Q: What does MACE-MPA-0 (machine-learned potential) give for MnFeNi₆ in P4/mmm?
A: The elastic constant C44 is 129.6 GPa, the Poisson's ratio (Hill average) is 0.284, the longitudinal speed of sound in a polycrystal is 6.228 km/s, the transverse speed of sound in a polycrystal is 3.419 km/s and the elastic Debye temperature is 505.6 K.